* BaCaMg in I4mm, on the lattice of BaCaZn: DFT (r2SCAN) average nearest-neighbor distance 3.392 Å, average nearest-neighbor distance at the 12-coordinate Mg site 3.603 Å
* orthorhombic In3PAsBi in Imm2, orthorhombic, in the In3PAsSb lattice: DFT (r2SCAN) average nearest-neighbor distance 2.643 Å, average nearest-neighbor distance at the 4-coordinate Bi site 2.826 Å
* monoclinic AuGeSiP3 in Cm, monoclinic, in the AgGeSiP3 lattice: DFT (r2SCAN) average nearest-neighbor distance 2.290 Å, average nearest-neighbor distance at the 4-coordinate Au site 2.431 Å
* GeSSe in P-3m1, on the lattice of HfSSe: r2SCAN+rVV10 average nearest-neighbor distance 2.536 Å, average nearest-neighbor distance at the 6-coordinate Ge site 2.548 Å
* orthorhombic Ga3AlP4 in Amm2, orthorhombic, in the Ga3AlAs4 lattice: DFT (r2SCAN) average nearest-neighbor distance 2.454 Å, average nearest-neighbor distance at the 4-coordinate P site 2.455 Å
* monoclinic InGaSe2Te in Cm, monoclinic, under biaxial strain of -2.25% in the (001) plane, other dimensions fixed: r2SCAN+D3(BJ) average nearest-neighbor distance 2.536 Å, shortest Ga–X distance (X in the first shell) 2.320 Å, largest Ga–ligand distance in the first coordination shell 2.617 Å
* monoclinic AgGaSSe in C2/m, monoclinic, in the InGaSSe lattice: r2SCAN+rVV10 average nearest-neighbor distance 2.484 Å, average nearest-neighbor distance at the 4-coordinate Ag site 2.627 Å
* trigonal Al3B3As4Sb2 in P3m1, trigonal, under biaxial strain of +1.5% in the (0001) plane, other dimensions fixed: DFT (r2SCAN) average nearest-neighbor distance 2.305 Å, shortest Sb–X distance (X in the first shell) 2.278 Å, largest Sb–ligand distance in the first coordination shell 2.540 Å